2-atom Mo nanocluster on the Si(100)-(2×1) surface whose dimer atoms are each terminated by one H, lowest-energy motif found, surface reactions not excluded by r2SCAN+rVV10 (remark: this method missed its lab check; it reacts with the surface, and a lower structure may well be missing) => energy per metal atom referenced to the bulk phase of the metal 2.88 eV, per-atom atomisation energy of the adsorbed cluster into gas-phase atoms, leaving the clean slab 3.10 eV